First-principles data

Q: What does r2SCAN give for N at the Σ9 symmetric tilt GB in bcc Mo with boundary plane (114) and tilt axis [1-10] (number of solute atoms per unit GB area = 1.19 nm⁻²) (remark: this method missed its lab check)?
A: The segregation energy from its most stable site in bulk Mo (negative if bound) (most stable site) is -2.25 eV.